Computed values

Crystal; Symmetry; Case; Method; Remark; Result
interstitial O in amorphous In-Ga-Zn oxide (In:Ga:Zn = 4:2:3); -; at a site where it rests at charge 0 as a peroxide ion, with O bonded to Zn at 1.91 Å, In at 2.18 Å, and O bonded to In at 2.22 Å, In at 2.28 Å, In at 2.31 Å; HISS; "a learned potential made the glass; not checked against measurements, and a related check on crystals missed; a single hole may be bound too weakly; one site in one model; a lower form of another sort isn't counted"; "(0/-1) acceptor level below the conduction band 1.14 eV; (-1/-2) double acceptor level below the conduction band 1.89 eV; (0/-1) acceptor level above the valence band 1.91 eV; (-1/-2) double acceptor level above the valence band 1.15 eV"
NH2 adsorbed on Mo(321) precovered with 1.2 PhEt per nm²; -; 1.67 nm² cell, PhEt: ethylbenzene; optB88-vdW//rev-vdW-DF2; "the same calculation in rev-vdW-DF2 missed its lab check on clean surfaces; the clean surface's cell may differ in width"; change in adsorption energy relative to the clean surface (positive = weaker binding) 0.03 eV
MgO; Fm-3m; Ti on Mg's site, charge 0, spin 1, about C2h symmetry, nucleus: O with 6 Mg at 2.10 to 2.11 Å, 4.7 Å from the atom with the most spin, mean of 12 alike; DD-PBE0 on HSE06 geometries; -; "¹⁷O A_iso -0.27 MHz; electron–nuclear dipolar coupling constant T for ¹⁷O (A∥ = A_iso + 2T) -0.12 MHz; ¹⁷O NQCC 0.09 MHz; spin-up minus spin-down electron count in the atom's Voronoi cell 0.001 electrons"
amorphous oxide of In and Zn in the atomic ratio 2:1; -; "O atom (bonded to 2 In and 2 Zn; 3.70 Å from the defect) at interstitial H (charge -1; as H on metal; nearest metals Zn at 1.6 Å, Zn at 2.2 Å, Zn at 2.7 Å, In at 2.8 Å and Zn at 3.0 Å)"; HSE06 on r²SCAN geometries; "such values missed their lab check; a learned potential made the glass; usually not the lowest form at this charge; includes a lasting rearrangement of the glass"; oxygen-17 quadrupolar coupling C_Q -2.60 MHz